PtF2 adsorbed on Pt(111) / r2SCAN+rVV10//rev-vdW-DF2 (remark: the same calculation in rev-vdW-DF2 missed its lab check) / Ead (negative = bound): -3.14 eV / energy of formation from Pt(s), HF(g) and H2(g): 1.51 eV
H2O on Si-precovered (15.6 nm⁻²), Si-terminated NiSi2(111), A = 1.15 nm² / optB88-vdW//rev-vdW-DF2 (remark: the same calculation in rev-vdW-DF2 missed its lab check on clean surfaces) / Ead (negative = bound): -0.21 eV
Rh(CH2CHCH2)3 adsorbed on Rh(111) precovered with 3.8 I per nm², 1.57 nm² cell / optB88-vdW//rev-vdW-DF2 (remark: the same calculation in rev-vdW-DF2 missed its lab check on clean surfaces) / Ead (negative = bound): -1.24 eV
Mo(CO)6 on fluorinated anatase-phase TiO2(101) with terminal and bridging F densities of 5.2 and 5.2 nm⁻², adsorbed as the whole molecule, 0.86 per square nanometre / rev-vdW-DF2//r2SCAN+rVV10 (remark: not checked against measurements; the gap nearly closes, so it's sensitive to the cell and method) / energy of adsorption, negative when adsorption is favorable: -0.36 eV
C2H4 on an initially clean (111) surface of Cu2O, adsorbed as the whole molecule, 0.81 per square nanometre / rev-vdW-DF2//r2SCAN+rVV10 / energy of adsorption, negative when adsorption is favorable: -1.21 eV
SiH3Cl on silicon-terminated tetragonal MoSi2(112) with a pre-existing PF3 coverage of 4.0 per nm², A = 1.24 nm² / optB88-vdW//rev-vdW-DF2 (remark: the same calculation in rev-vdW-DF2 missed its lab check on clean surfaces; an adsorbed state may be short-lived; the layer has a lower arrangement that the search missed; the search may have missed a lower arrangement of the layer) / Ead (negative = bound): -0.54 eV / ΔE_ads relative to the clean surface (positive = weaker adsorption): -0.15 eV
NbBr5 adsorbed on the CH3-precovered Si-terminated NbSi2(10-12) surface (6.5 CH3/nm²), A = 1.53 nm² / r2SCAN+rVV10//rev-vdW-DF2 (remark: the same calculation in rev-vdW-DF2 missed its lab check on clean surfaces; the surface itself rearranges; includes a transfer of charge that depends on the cell, and is probably overstated; it may split as it lands; may include a further rebuilding of the surface) / Ead (negative = bound): -1.21 eV
methanol molecule adsorbed on the clean (110) surface of GaSb, adsorbed as the whole molecule, 0.63 per square nanometre / r2SCAN+rVV10 (remark: this method missed its lab check) / energy of adsorption, negative when adsorption is favorable: -0.91 eV
BCl3 on clean F-43m ZnS(110), adsorbed as the whole molecule, 0.82 per square nanometre / r2SCAN+rVV10 (remark: this method missed its lab check) / energy of adsorption, negative when adsorption is favorable: -0.94 eV
Ir(acac)(CO)2 on Ir(111) at a precoverage of 15.5 Zn per nm², 1.61 nm² cell, acac: acetylacetonate / optB88-vdW//rev-vdW-DF2 (remark: the same calculation in rev-vdW-DF2 missed its lab check on clean surfaces) / Ead (negative = bound): -1.09 eV
NiCp(NO) adsorbed on Ni/Si-terminated NiSi(111) precovered with 2.6 N(CH3)2 per nm², A = 1.16 nm² / optB88-vdW//rev-vdW-DF2 (remark: the same calculation in rev-vdW-DF2 missed its lab check on clean surfaces; the layer rearranges into a higher form than its reference, and a lower one may exist; an adsorbed state may be short-lived) / Ead (negative = bound): -2.25 eV / ΔE_ads relative to the clean surface (positive = weaker adsorption): 0.61 eV
SiH3CH3 adsorbed on Si-terminated MnP-type RhSi(011) (axes b < a < c) precovered with 12.6 Si per nm², 1.58 nm² cell / r2SCAN+rVV10//rev-vdW-DF2 (remark: the same calculation in rev-vdW-DF2 missed its lab check on clean surfaces; the search may have missed a lower arrangement of the layer) / Ead (negative = bound): -0.34 eV
HI adsorbed on Ru(0001) precovered with 11.8 F per nm², 1.02 nm² cell / rev-vdW-DF2 (remark: this method missed its lab check on clean surfaces) / Ead (negative = bound): -0.54 eV
AlH2(dmap) adsorbed on Al-terminated NiAl(100), dmap: 1-dimethylamino-2-propoxide / optB88-vdW//rev-vdW-DF2 (remark: the same calculation in rev-vdW-DF2 missed its lab check) / Ead (negative = bound): -3.29 eV / formation energy with Al(s), CH4(g), H2O(g), NH3(g) and H2(g) as reference species: 0.17 eV
SiH2Cl2 on CoSi(100) with mixed Co/Si termination and a Me-amd precoverage of 3.2 per nm², 1.56 nm² cell, Me-amd: N,N'-dimethylacetamidinate / r2SCAN+rVV10//rev-vdW-DF2 (remark: the same calculation in rev-vdW-DF2 missed its lab check on clean surfaces; it may split as it lands; the layer has a lower arrangement that the search missed; the slab's lower magnetic state isn't used) / Ead (negative = bound): -0.48 eV
MeOH adsorbed on amorphous Ta2O5 with 4.7 OH per nm², adsorbed as the whole molecule, 0.79 per square nanometre / HSE06-D3//r2SCAN+rVV10 (remark: not checked against measurements; one small patch, and a learned potential made the glass; the surface is metastable, as it has a lower form) / energy of adsorption, negative when adsorption is favorable: -0.99 eV
SiH3(NMe2) adsorbed on α-quartz SiO2(0001) with 9.7 F per nm², adsorbed as the whole molecule, 0.70 per square nanometre / ωB97M-V//r2SCAN+rVV10 (remark: not checked against measurements) / energy of adsorption, negative when adsorption is favorable: -0.34 eV
NO adsorbed at the fluorinated (10-10) face of wurtzite ZnO, 11.9 F per square nanometre, adsorbed as the whole molecule, 0.75 per square nanometre / rev-vdW-DF2//r2SCAN+rVV10 (remark: not checked against measurements; the gap nearly closes, so it's sensitive to the cell and method; the surface is metastable, as it has a lower form) / energy of adsorption, negative when adsorption is favorable: -0.34 eV
CH3CHO adsorbed on Al/Ru-terminated RuAl(110) / optB88-vdW//rev-vdW-DF2 (remark: the same calculation in rev-vdW-DF2 missed its lab check) / Ead (negative = bound): -1.47 eV / reaction energy to form it from the gases CH4, H2O and H2: 1.02 eV
acetylacetone (enol) adsorbed on AlN(10-10), with one F on each top Al and one H on each top N, adsorbed as the whole molecule, 1.08 per square nanometre / rev-vdW-DF2//r2SCAN+rVV10 (remark: not checked against measurements) / energy of adsorption, negative when adsorption is favorable: -0.69 eV
WCl5 adsorbed on bare In0.5Ga0.5As(110), coverage 0.69 per nm², intact / r2SCAN+rVV10 (remark: this method missed its lab check; the gap nearly closes, so it's sensitive to the cell and method; the alloy is an ordered stand-in) / energy of adsorption, negative when adsorption is favorable: -1.87 eV
Cu(P(CH3)3)(acac) adsorbed on Al-terminated θ-CuAl2(001) precovered with 15.9 Al per nm², 1.83 nm² cell, acac: acetylacetonate / r2SCAN+rVV10//rev-vdW-DF2 (remark: the same calculation in rev-vdW-DF2 missed its lab check on clean surfaces; an adsorbed state may be short-lived) / Ead (negative = bound): -3.24 eV
Al(CH3)2Cl on Al-precovered (17.2 nm⁻²), Al-terminated Al3Ta(110), A = 1.4 nm² / r2SCAN+rVV10//rev-vdW-DF2 (remark: the same calculation in rev-vdW-DF2 missed its lab check on clean surfaces) / Ead (negative = bound): -0.91 eV / ΔE_ads relative to the clean surface (positive = weaker adsorption): 0.79 eV
GaMe3 adsorbed on Ge(111), with one Cl on each top Ge atom, coverage 0.80 per nm², intact / HSE06-D3//r2SCAN+rVV10 (remark: not checked against measurements) / energy of adsorption, negative when adsorption is favorable: -0.41 eV